GW (G0W0 from PBE) run on RbMgAuSe2 (Cmme) finished: calculated direct band gap = 3.139 eV
HSE run on ordered In0.8Ga0.2P (I-4, #82), uniaxial [100] strain of -1.5% (remark: without LO-TO splitting) finished: highest optical phonon frequency at Γ = 360 1/cm
vdW-DF-cx run on In2Al3AsBi4 (R3m, #160) (remark: doubtful: it includes the strain energy of another functional's geometry) finished: E_f = 0.09 eV/atom
HISS run on PtCuPS2 (Cmc21, #36) finished: mh* (harmonic average over directions) = 0.451 m_e